First-principles data

We ran r²SCAN on the W-Ir-Ru compound W2IrRu in P4/mmm and found that its E_f is -0.1 eV atom⁻¹.
We ran HSE06 on the Mo-Ir-Ni-Zn compound MoIrNiZn in I-4m2 and found that its volume per atom is 13 Å³/atom.
When Al2Ge4O11 in P-1 (on the lattice of Al2Si4O11) is calculated with HSE06+D3(BJ), the calculated energy gap is 4.3 eV.
When the Y-Ag-In compound Y4AgIn in P4/mmm is calculated with LDA, the volume per atom is 26 Å³/atom.
We ran HSE06 on hafnium zirconium carbide (Hf2Zr2C) in P4/mmm and found that its calculated energy gap is 0.0 eV.
When BaSrO2 in P4/mmm is calculated with AM05, the mean high-frequency relative permittivity is 4.037, the directionally averaged long-wavelength refractive index is 2.009 and the optical anisotropy Δn (n_e − n_o) is 0.000.
When the Ca-Cu-Au-Ga compound Ca4Cu3AuGa2 in Cm ((001)-plane biaxial strain: -1%) is calculated with r²SCAN, the lowest ω_opt(Γ) (< 0 if imaginary) is 63.86 cm^-1.
We ran r²SCAN on As2Bi6La3Sb in C2/m and found that its E_f is -0.6 eV atom⁻¹.
We ran HSE06 on MnP in Cmcm and found that its density of electronic states g(E) within roughly 0.2 eV on either side of the Fermi level is 0.263 states/eV per atom and its mean Fermi velocity ⟨v_F⟩ is 2.105 10⁵ m/s.
We ran optB86b-vdW on hafnium tantalum nitride (Hf2TaN2) in R-3m and found that its volume per atom is 13 Å³/atom.
When magnesium palladium arsenide (MgPd2As) in Fm-3m is calculated with WC, the E_f is -0.5 eV atom⁻¹.
Experiment gives As2O3 (monoclinic, P21/c) a band gap of 4.0 eV. We ran HSE06 on As2O3 (arsenic(III) oxide) in Fdd2 and found that its calculated energy gap is 4.7 eV.
When Mg2Zn3S4Se in Imm2 is calculated with GGA-PBEsol, the calculated energy gap is 2.2 eV.
We ran GGA-PBEsol on CdHgSTe in Pmm2 (remark: without LO-TO splitting) and found that its ω_max(Γ) is 239 cm^-1.
When ordered Cs0.4Li0.6I in C2/m is calculated with LDA, the calculated energy gap is 3.7 eV.
When Ba3Sb2O8 in R-3m (on the lattice of Ba3As2O8) is calculated with r²SCAN (remark: without LO-TO splitting), the ω_max(Γ) is 818 cm^-1.